DFT results

Q: What does HSE12s give for the potassium ruthenium hydride K2RuH6 (P-3m1)?
A: The strong-absorption onset (α = 10 μm⁻¹) is 2.527 eV, the 589 nm reflectivity is 19.65 %, the real part of the complex refractive index at 589 nm is 2.591, the imaginary part of the refractive index at 589 nm is 0.044, the real part of the complex refractive index at 193 nm is 2.275 and the imaginary part of the refractive index at 193 nm is 1.275.

Q: What does sX-LDA give for the potassium rubidium uranium oxide KRbU2O6 (Fm-3m) (ε_[111] = +3%, uniaxial) (remark: doubtful: the result may have an error that comes from the set-up or the analysis)?
A: The strong-absorption onset (α = 10 μm⁻¹) is 6.056 eV, the 589 nm reflectivity is 11.24 %, the real part of the complex refractive index at 589 nm is 2.009, the imaginary part of the refractive index at 589 nm is 0.000, the real part of the complex refractive index at 193 nm is 2.791 and the imaginary part of the refractive index at 193 nm is 0.476.

Q: What does MS-B86bl give for CdHgGe2P3As (P1)?
A: The strong-absorption onset (α = 10 μm⁻¹) is 1.633 eV, the 589 nm reflectivity is 43.26 %, the real part of the complex refractive index at 589 nm is 4.168, the imaginary part of the refractive index at 589 nm is 1.636, the real part of the complex refractive index at 193 nm is 1.444 and the imaginary part of the refractive index at 193 nm is 2.367.

Task: estimate the r2SCAN result for cinnabar CdTe (P3121) (+1.2% shear strain between [11-20] and [0001]).
Answer: strong-absorption onset (α = 10 μm⁻¹) 2.391 eV, 589 nm reflectivity 33.62 %, real part of the complex refractive index at 589 nm 3.741, imaginary part of the refractive index at 589 nm 0.255, real part of the complex refractive index at 193 nm 1.193 and imaginary part of the refractive index at 193 nm 2.043
Measurements on unstrained CdTe (F-43m) find a refractive index of 2.6 (at 10000 nm).